First-principles data

1. Tl3YSb2S6 [C2/m]: r2SCAN+rVV10 hole effective mass m_h* at 8° from [100] 0.56 mₑ, m_h at 8° to the (001) plane normal 1.0 mₑ, b-axis hole mass m_h,b 1.1 mₑ
2. C₁₂H₂₆Cl₂N₂O₄Pd [P1̄]: r2SCAN+rVV10 hole mass 12° off the (010) normal 22 mₑ, hole effective mass m_h* at 18° to the [101̄] axis 41 mₑ
3. Br₉K₃Mo₂ [P6₃/m]: r2SCAN+U+rVV10 basal-plane hole effective mass 3.7 mₑ
4. KLuSe₂ [R3̄m]: r2SCAN+rVV10 basal-plane hole effective mass 0.46 mₑ, hole effective mass along the c axis 3.1 mₑ
5. magnesium tin nitride [I4̄2d]: r2SCAN meta-GGA basal-plane hole effective mass 1.5 mₑ, hole effective mass along the c axis 1.4 mₑ
6. As₂CaO₈Zr [I4̄m2]: r2SCAN meta-GGA basal-plane hole effective mass 2.8 mₑ, hole effective mass along the c axis 6.2 mₑ
7. Y(NH3)(BH4)3 [Cmc21]: r2SCAN+rVV10 b-axis hole mass m_h,b 1.3 mₑ, hole effective mass along [100] 2.4 mₑ, hole effective mass along the c axis 6.5 mₑ
8. C₂₀H₁₃ClO₂S [P1̄]: r2SCAN+rVV10 m_h* (3° from c) 2.9 mₑ, hole effective mass m_h* at 13° to the [110] axis 10 mₑ, hole effective mass m_h* at 16° to the [11̄0] axis 21 mₑ
9. BrCa₂O₄V [Pbcm]: r2SCAN meta-GGA b-axis hole mass m_h,b 0.51 mₑ, hole effective mass along the c axis 30 mₑ
10. Mg₂N₃Pu [Pnma]: r2SCAN meta-GGA b-axis hole mass m_h,b 0.88 mₑ, hole effective mass along the c axis 22 mₑ, hole effective mass along [100] 35 mₑ
11. C₁₄H₁₅NO₂S [P1̄]: r2SCAN+rVV10 hole effective mass m_h* at 3° to the [110] axis 4.4 mₑ, effective hole mass along the ab-plane normal 21 mₑ
12. La₂NP [P2/c]: r2SCAN meta-GGA hole effective mass m_h* at 3° from [100] 0.48 mₑ, m_h at 3° to the (001) plane normal 0.58 mₑ, b-axis hole mass m_h,b 0.75 mₑ